{"compound": "pristine W(110) compared with an amorphous Si3N4 surface carrying 4.3 NH2 and 4.3 NH groups per nm²", "system": "initial uptake of MoCl5 with no inhibitor, gas-phase precursor at a pressure of 10 Pa", "method": "transition-state theory on r²SCAN+rVV10 (no better than guessing on published processes)", "remark": "this method missed its lab check on sticking probabilities; first steps on ideal surfaces, not a film's selectivity; one patch of a glass that a learned potential made; the slab has a lower form; this approach missed its lab check on selectivity; uptake on Si3N4 may be too high; uptake on W(110) may be too high", "log10 of the uptake rate on W(110) over that on Si3N4 (250 °C)": 0.0, "log10 of the uptake rate on W(110) over that on Si3N4 (400 °C)": 0.1, "log10 of the uptake rate on W(110) over that on Si3N4 (550 °C)": 0.5}